Crystal; Symmetry; System; Method; Remark; Result
monoclinic Pt2TiAl6; C2/m; Pb atom occupying an Al lattice site (Pb_Al) (4-fold site), 1 in 24; r²SCAN; doubtful: it includes the strain energy of another functional's geometry; ΔE_sub 2.14 eV
TiCuAl4; I-4m2; neutral Ti vacancy, 24-atom cell; GGA-PBE; -; "average outward displacement of the defect's nearest neighbors -0.012 Å; largest host-atom relaxation distance 0.087 Å"
rhombohedral ordered In0.5Al0.5Sb(11-20) surface; R3m; 11.1 Å film; HSE06@PBE; -; valence band maximum below the vacuum level 4.95 eV
hexagonal NbWS2Se2; P-6m2; -; r²SCAN+rVV10; doubtful; density of states N(E) averaged over approximately E_F ± 0.4 eV 0.365 states/eV per atom
PdCo2Si6; P-3m1; (10-11) surface, 6.2 Å film; GGA-PBE; -; density of states N(E) averaged over approximately E_F ± 0.2 eV 0.346 states/eV per atom
6H-zinc sulfide; -; neutral S-site vacancy (V_S) (site 1 of 3), 36-atom cell; GGA-PBEsol; -; "average outward displacement of the defect's nearest neighbors -0.282 Å; largest host-atom relaxation distance 0.535 Å"
hexagonal NaBeAs(11-20) surface; P6_3/mmc; 7.6 Å film; SCAN; doubtful: it includes the strain energy of another functional's geometry; surface energy per unit area 0.93 J m⁻²
Cr3S4-type tricobalt tetraselenide(001) surface; -; 10.6 Å film; rSCAN; doubtful: it includes the strain energy of another functional's geometry; surface energy per unit area 1.25 J m⁻²
monoclinic MgCd2Zn3O6; Cm; neutral O-site vacancy (V_O) (site 1 of 6), 36-atom cell, from the pure elements; PBE+D3(BJ); doubtful: it includes the strain energy of another functional's geometry; defect formation energy 2.17 eV
NbCoSn half-Heusler(110) surface; -; 8.3 Å film; GGA-PBEsol; -; surface energy per unit area 2.34 J m⁻²
GaAl2P3; P3m1; (11-20) surface, 5.8 Å film; GGA-PBEsol; -; valence band maximum below the vacuum level 5.60 eV
monoclinic SnGe2SeTe2(010) surface; Cm; 4.2 Å film; r²SCAN; -; valence band maximum below the vacuum level 4.59 eV
monoclinic PdTaNbS6; Cm; -; DFT-LDA; doubtful: it includes the strain energy of another functional's geometry; formation energy -1.01 eV per atom
rock-salt titanium carbide; -; W atom occupying a Ti lattice site (W_Ti), 1 in 16; r²SCAN; -; "unit cell dimension a 4.332 Å; average bond length at the dopant site (6 nearest neighbors) 2.153 Å; change in cell volume per atom -0.066 %"
trigonal ordered Ga0.5Al0.5As; P3m1; Ge atom occupying a Ga lattice site (Ge_Ga) (site 2 of 3), 1 in 9; GGA-PBEsol; -; ΔE_sub 1.19 eV
trigonal Sc2Ge2Te5; P-3m1; Sb atom occupying a Te lattice site (Sb_Te) (next to 6 Ge), 1 in 20; DFT-LDA; -; ΔE_sub 0.54 eV
monoclinic ordered Ge0.25Si0.75; P2/m; Al atom occupying a Si lattice site (Al_Si) (next to 4 Si), 1 in 24; GGA-PBEsol; -; computed energy separation between the highest filled and lowest empty states 0.000 eV
orthorhombic titanium monosilicide; Cmmm; neutral H interstitial defect (H_i), 32-atom cell; r²SCAN; -; largest host-atom relaxation distance 0.379 Å
triclinic BiSbAs2O10; P-1; -; MACE-MPA-0 (machine-learned potential); -; mean atomic volume 14.7 A^3/atom
hexagonal TaWS2Se2; P-6m2; P atom occupying a Se lattice site (P_Se), 1 in 8; r²SCAN+D3(BJ); doubtful: the cells may differ in a second way, such as a distortion that only some of them made, so their differences needn't come from the stated change; density of states N(E) averaged over approximately E_F ± 0.4 eV 0.420 states/eV per atom
tetragonal AgO4I(100) surface; I-42m; 5.2 Å film; PBE+D3; -; CBM depth below vacuum 5.53 eV
tetragonal LiBeAs(100) surface; P4/nmm; 5.6 Å film; DFT-LDA; -; valence band maximum below the vacuum level 4.47 eV
orthorhombic nickel germanide(010) surface; Pnma; 3.4 Å film; r²SCAN; -; electron work function 5.03 eV
tetragonal ordered GaP0.75As0.25; P-4m2; neutral P-site vacancy (V_P) (site 2 of 2), 32-atom cell, from the pure elements; PW91; doubtful: it includes the strain energy of another functional's geometry; defect formation energy 3.23 eV
cubic ordered HgSe0.75S0.25; P-43m; -; PBEsol0; doubtful: it includes the strain energy of another functional's geometry; E_mix (ref. HgS and HgSe, both F-43m) 3.331 meV/atom
rhombohedral CoNiSi4(11-20) surface; R-3m; 5.7 Å film; GGA-PBEsol; -; electron work function 4.94 eV
high-temperature clinoenstatite (magnesium metasilicate); -; (001) surface, 7.4 Å film; GGA-PBE; -; surface energy per unit area 1.38 J m⁻²
cubic Mg3Ni20B6; Fm-3m; Co atom occupying a Ni lattice site (Co_Ni) (14-fold site), 1 in 20; GGA-PBEsol; -; "unit cell dimension a 10.45 Å; average bond length at the dopant site (2 nearest neighbors) 2.067 Å; change in cell volume per atom 0.043 %"
silica; -; (0001) film, about 13 Å thick, with Se for the outermost O; GGA-PBEsol; -; computed band-gap energy 2.42 eV
L12 Ni3Fe; Pm-3m; (111) surface, 8.1 Å film; EAM (force field); -; surface energy per unit area 1.66 J m⁻²
rhombohedral SbGaSe2Te; R3m; sheet, 2 layers; revPBE+D3(BJ); doubtful; electron work function 4.05 eV
alpha-bismuth oxide(010) surface; -; 8.1 Å film; rSCAN; -; CBM depth below vacuum 2.57 eV